Simulation summary

Crystal; Symmetry; Method; Net magnetic moment [μB per atom]
Br6Cs3Pu; P21/c; r²SCAN+U; 0.5